DD-r2SCAN + one-dimensional multiphonon theory with HSE06 coupling gives Si on C's site next to interstitial F in 4H-SiC (P63mc) (on the quasi-cubic site of C, net spin 1 μB at charge +2 and 0 μB at charge +1, in a metastable form at charge +1) (remark: one charge is never the lowest (negative U); the carrier changes its orbital on the way; from an extrapolated curve; other routes probably dominate; such values missed their lab check badly, and real capture can be far faster) a σ_n (direct multiphonon, 300 K, q = +2) of 6e-24 cm².

r2SCAN + one-dimensional multiphonon theory with HSE06 coupling gives a Re dopant on an Al site (ReAl) in α-Al₂O₃ (#167) (net spin 1 μB at charge -1 and 0 μB at charge -2) (remark: such values missed their lab check badly, and real capture can be far faster) a σ_n (direct multiphonon, 300 K, q = -1) of 7e-19 cm².

r2SCAN + one-dimensional multiphonon theory with HSE06 coupling predicts that an Al dopant on a Hf site (AlHf) in ferroelectric orthorhombic HfO₂ (net spin 2 μB at charge +1 and 1 μB at charge 0) (remark: the same atoms are lower as another defect; one charge would lose its carrier to a band; from an extrapolated curve; such values missed their lab check badly, and real capture can be far faster) has a hole-capture cross section of the 0 charge state at room temperature, direct multiphonon process of 4.8e-19 cm².

r2SCAN + one-dimensional multiphonon theory with HSE06 coupling predicts that H at an interstitial site neighboring an Al dopant on a Si site (Hᵢ–Al_{Si}) in beta-Si₃N₄ (net spin 0 μB at charge 0 and 1 μB at charge -1, in a metastable form at charge -1) (remark: one charge is never the lowest (negative U); one charge would lose its carrier to a band; from an extrapolated curve; such values missed their lab check badly, and real capture can be far faster) has a σ_n (direct multiphonon, 300 K, q = 0) of 5e-20 cm².